DFT results

According to r2SCAN+rVV10//rev-vdW-DF2, MoF<sub>6</sub> on O/Mo(110) at an O precoverage of 10.7 atoms/nm² (1.12 nm² cell) (remark: the same calculation in rev-vdW-DF2 missed its lab check on clean surfaces; the layer rearranges into a higher form than its reference, and a lower one may exist; an adsorbed state may be short-lived; the layer has a lower arrangement that the search missed) has an adsorption energy, with more negative values meaning stronger binding of -2.13 eV and a change in adsorption energy relative to the clean surface (positive = weaker binding) of 1.24 eV. According to r2SCAN+rVV10//rev-vdW-DF2, CO on C/Rh(211) at an C precoverage of 5.6 atoms/nm² (1.07 nm² cell) (remark: the same calculation in rev-vdW-DF2 missed its lab check on clean surfaces; the surface itself rearranges; the layer has a lower arrangement that the search missed; the slab's lower magnetic state isn't used) has an adsorption energy, with more negative values meaning stronger binding of -2.36 eV and a change in adsorption energy relative to the clean surface (positive = weaker binding) of 0.01 eV. At the r2SCAN+rVV10//rev-vdW-DF2 level, CH<sub>3</sub>OH on the hfac-covered Ir(111) surface (1.9 hfac nm⁻²) (1.61 nm² cell, hfac: hexafluoroacetylacetonate) (remark: the same calculation in rev-vdW-DF2 missed its lab check on clean surfaces) shows an adsorption energy, with more negative values meaning stronger binding of -1.23 eV. At the rev-vdW-DF2 level, Al(CH3)3 adsorbed on Al-terminated γ-TiAl(110) precovered with 4.4 N(CH3)2 per nm² (1.37 nm² cell) (remark: this method missed its lab check on clean surfaces; an adsorbed state may be short-lived; it may split as it lands) shows an adsorption energy, with more negative values meaning stronger binding of -0.44 eV.